harmonic transition-state theory on optB88-vdW//rev-vdW-DF2 gives the reaction Mo((CH3)3CN)2(N(CH3)2)2* + O* → Mo(CH3C(CH2)(CH3)N)((CH3)3CN)(N(CH3)2)2* + OH* on Mo(110) precovered with 4.6 O per nm² (1.75 nm² surface supercell) (remark: the same calculation in rev-vdW-DF2 missed its lab check on clean surfaces' barriers; may be too fast, as any rise to the separated fragments isn't counted) a log10 of the forward rate constant in s⁻¹ (200 °C, per site at unit coverages) of -8.0, a log10 of the forward rate constant in s⁻¹ (300 °C, per site at unit coverages) of -4.4 and a log10 of the forward rate constant in s⁻¹ (400 °C, per site at unit coverages) of -1.9.